When wurtzite-structure AlN containing 12.5 at.% gallium and 12.5 at.% lanthanum relative to total cations (zero stress, single Al$_{36}$Ga$_{6}$La$_{6}$N$_{48}$ SQS, homogeneous polarization switching via the nonpolar h-BN-like phase) is calculated with HSE06 on r2SCAN+rVV10 geometries (remark: not checked against measurements), the polarization switching barrier is 303.7 meV per formula unit. When the band of the symmetric C-H stretch of CH3 bonded to N (one mode per cell) at the reacting site after the step SiMe3(NMe2) → SiMe3* + NMe2* on pristine hexagonal La$_{2}$O$_{3}$(0001) (1.2 nm² supercell) is calculated with DFT (PBEsol) (remark: the product may have lower forms), the mean bond length ⟨r⟩ of the stretching bonds is 1.114 Å. We ran r2SCAN on HSE06 geometries on a tungsten–vacancy defect pair (WHf–VO) in baddeleyite-type HfO$_{2}$ (q = 0, S = 1, 4-coordinate O site, mean O–Hf distance 2.20 Å, near-C1 symmetry) and found that its integrated spin density summed over all Hf sites is 0.03 electrons, its integrated spin density summed over all O sites is 0.42 electrons and its integrated spin density summed over all W sites is 1.55 electrons. We ran DFT (PBEsol) on beryllium-doped wurtzite ZnO (25% of cation sites) (biaxially strained (+1%) (0001) film, single Zn$_{36}$Be$_{12}$O$_{48}$ SQS, coherent polarization reversal through the layered hexagonal phase) (remark: not checked against measurements) and found that its polarization switching barrier is 205.5 meV per formula unit, its ΔE between final and initial polarization states, E$_{final}$ − E$_{initial}$, with dopants kept on their original sites is -2.5 meV per formula unit and its P$_{sp}$ (half the switching charge along c) is 88.9 μC/cm2. When the etch step *PH2 + *PH → *P + PH3(g) (PH3 forming from PH2 and a neighbouring PH; once the site has reacted with 3 HCl) on bare (110) facet of InP (surface unit cell of 1.47 nm²) is calculated with ωB97M-V//r2SCAN+rVV10 (remark: not checked against measurements; other bonds change too; the initial surface may have a lower form; the reference surface relaxed to a lower form), the E$_{rxn}$ to the separated products, best site found is 0.92 eV. When a single antimony atom on the (100) face of nickel is calculated with transition-state theory on RPBE (remark: the same calculation in r2SCAN+rVV10 missed its lab check on barriers; the prefactor is assumed, and may be tenfold off), the exchange frequency per pathway with a surface atom at 25 °C is 2.9e-08 s⁻¹, the exchange frequency per pathway with a surface atom at 100 °C is 0.00029 s⁻¹, the exchange frequency per pathway with a surface atom at 250 °C is 11 s⁻¹ and the exchange frequency per pathway with a surface atom at 400 °C is 3600 s⁻¹. When an O atom (bonded to 2 Ga; 3.30 Å from the defect) at an O vacancy holding one H (charge +1; as H on metal; the missing O was bonded to 3 Ga; nearest metals Ga at 1.9 Å, Ga at 2.3 Å, Ga at 2.7 Å, Ga at 2.9 Å and Ga at 2.9 Å) in amorphous ternary oxide containing indium and gallium in a mole ratio of 1 to 2 is calculated with HSE06 on r2SCAN geometries (remark: such values missed their lab check; a learned potential made the glass), the ¹⁷O C_Q is -7.27 MHz. We ran RPBE-D3//r2SCAN+rVV10 on RuO$_{4}$ on Si(100)-(2×1) with each dimer atom capped by a single F (intact molecule, surface coverage 0.85 nm^-2) (remark: not checked against measurements; at best metastable, as a reacted form is lower in r2SCAN+rVV10) and found that its adsorption energy E$_{ads}$ (negative = exothermic) is -0.40 eV. We ran r2SCAN on HSE06 geometries on Y on Al's site next to a vacancy of N in wurtzite AlN (space group P63mc) (charge -1, spin 1, about Cs symmetry, nucleus: N with 4 Al at 1.87 to 1.94 Å, 3.56 Å from the atom with the most spin, mean of 2 alike) (remark: the ground state is unsure) and found that its ¹⁴N NQCC is -0.20 MHz and its ∫(ρ↑ − ρ↓) dV over the atom's Voronoi cell is 0.066 electrons. We ran r2SCAN with a full core hole on an O atom (neighbours In at 2.03 Å (which has 5 O), In at 2.04 Å (5 O), In at 2.36 Å (6 O); 3.99 Å from the defect) at an O vacancy (charge 0; the missing O was bonded to 1 In, 1 Ga and 2 Zn; nearest metals In at 1.6 Å, Zn at 1.8 Å, Ga at 2.3 Å, Zn at 2.8 Å and Ga at 3.4 Å) in a-InGaZnO$_{4}$ (cooling rate 270 K/ps) (remark: such values missed their lab check; a learned potential made the glass) and found that its O K-edge XANES onset shift (same atom, with defect minus without) is -0.14 eV and its E$_{centroid}$(with defect) − E$_{centroid}$(without defect) for the same atom's O K-edge absorption is 0.13 eV. When the reaction N2* → 2 N* on Ir(211) precovered with 9.1 NH per nm² (1.09 nm² cell) is calculated with harmonic transition-state theory on r2SCAN+rVV10//rev-vdW-DF2 (remark: the same calculation in rev-vdW-DF2 missed its lab check on clean surfaces' barriers; the barrier may be too high, as the path starts above the reactants' lowest state), the log10(k$_{rev}$/s⁻¹) at 300 °C, per site at unit coverages is 4.5 and the log10 of the unblocked reaction probability per gas-surface encounter at 300 °C (no blocking by the layer) is -22.1. When SiHCl$_{3}$/MgO(100), clean surface (intact molecule, surface coverage 0.71 nm^-2) is calculated with r2SCAN+rVV10 (remark: not checked against measurements; a bond of the surface opens), the adsorption energy E$_{ads}$ (negative = exothermic) is -1.49 eV. When rhenium interstitial migration in hexagonal TiB$_{2}$ (space group P6/mmm, hexagonal) is calculated with r2SCAN meta-GGA (remark: not checked against measurements), the in-plane migration barrier, (001) plane is 0.73 eV, the activation energy for migration in three dimensions is 1.58 eV, the true interstitial energy above the ground-state configuration on a host lattice site is 0.19 eV and the interstitial migration energy E$_{m}$ along a path that never takes a substitutional site is 0.54 eV. When an O atom (bonded to 3 Ga; to 4 Ga without the defect; 3.26 Å from the defect) at an O vacancy (charge +2; the missing O was bonded to 3 Ga; nearest metals Ga at 1.6 Å, Ga at 2.1 Å, Ga at 2.2 Å, Ga at 3.1 Å and Ga at 3.3 Å) in amorphous Ga$_{2}$O$_{3}$ is calculated with r2SCAN meta-GGA (remark: not checked against measurements; a learned potential made the glass; includes a lasting rearrangement of the glass; without the cell's charged background, about 0.2 eV higher per unit of positive charge; with the core hole its sign may differ), the O 1s binding energy shift in the initial-state approximation, relative to the O mean in the pristine film is 0.06 eV and the O 1s binding energy shift in the initial-state approximation, relative to the same atom without the defect is -0.20 eV. We ran HSE06-D3(BJ)//r2SCAN+rVV10 on the reaction Mn(PEt3)* + PEt3(g) → Mn(PEt3)2* at a top Mn atom (originally bonded to 5 Cl) on MnCl$_{2}$ surface with (10$\bar{1}$4) orientation (surface unit cell of 1.58 nm²) (remark: not checked against measurements; a state may be metastable) and found that its ΔE$_{rxn}$ for the ligand-uptake step is -0.54 eV. We ran DFT (PBEsol) on Ruddlesden-Popper Sr4Ti3O10 with 1 La for Sr and 1 Sc for Ti in 2 formula units (lowest arrangement found, stress-free, space group P1, the ideal Ruddlesden-Popper cell's axes a ≤ b) (remark: the same calculation in r2SCAN+rVV10 missed its lab check; the Ruddlesden-Popper cell can't hold tilts that may lower it; the cell is polar, so this may be a frozen ferroelectric's response) and found that its frequency of the soft mode polarized along a is 94 cm^-1, its soft-mode frequency along the b axis is 126 cm^-1, its frequency of the c-polarised soft phonon is 182 cm^-1, its fractional soft-mode contribution to ε$_{ion}$ along a is 0.14, its b-axis soft-mode contribution normalized to the b-axis ionic dielectric constant is 0.13 and its soft-mode fraction of the ionic dielectric constant along c is 0.12.